Simulation summary

r2SCAN+rVV10 gives the reaction HCl(g) → HCl(surface, split or whole) on hydroxylated MgO(111), with 13.1 bridging OH per nm², after adsorbing 8.7 HCl per nm² (0.92 nm² cell) (remark: not checked against measurements; a rebuilt layer, which a real surface needn't reach) a coverage-averaged reaction energy, 0 → this coverage of -0.82 eV and a mean differential reaction energy over the coverage step from 6.6 per nm² to this coverage of -0.68 eV.
HSE06 predicts that a complex of hafnium-site silicon and oxygen-site carbon in monoclinic HfO$_{2}$ (#14) (charge -1, spin 1/2, on the O site with 4 Hf at a mean 2.20 Å, about C1 symmetry, nucleus: O with 3 Hf at 2.06 to 2.11 Å, 2.56 Å from the atom with the most spin) (remark: this charge is never the stable one) has a site-projected net spin of p character (PAW sphere) of 0.061 electrons.
PBE0-D3(BJ)//ωB97X-D3(BJ) gives the gas-phase abstraction Mo(PhMe)2 + H → Mo(cyclo[C(CH2)CHCHCHCHCH])(PhMe) + H2 (remark: the same calculation in ωB97M-V missed its lab check on activation energies) an activation enthalpy at 298 K relative to the separated reactants on the doublet surface of 17.3 kJ mol⁻¹.
r2SCAN+rVV10 gives the reaction O-WF5* + MeOH → O-WF4(OMe)* + HF (co-reactant's ligand exchange; following O-H* + WF6 → O-WF5* + HF; the grafted W is bonded to one O of the surface) on α-cristobalite SiO$_{2}$(101) surface with 4.9 single silanol groups/nm² (1.63 nm² surface cell) a TS bond length of the new W-O bond of 1.99 Å, a TS bond length of the new H-O bond of 1.06 Å, a TS bond length of the new H-F bond of 1.19 Å, an interatomic O-H distance at the TS for the shorter of two bonds that break of 1.15 Å, a transition-state O-H bond length, longer of the two bonds broken of 1.44 Å and a saddle-point distance R(W···F) of the bond broken in the reaction of 2.15 Å.